Computed values

Th3P4-type Th$_{3}$As$_{4}$, temperature: 600, bands: hse06, carriers: holes, doping: 19 by strained cells' stresses (r2SCAN) => AMSET input longitudinal modulus 175 GPa
tetragonal Be$_{2}$GeO$_{4}$ (space group I-42d), temperature: 900, bands: hse06, carriers: electrons, doping: 19 by strained cells' stresses (r2SCAN) => AMSET input longitudinal modulus 329 GPa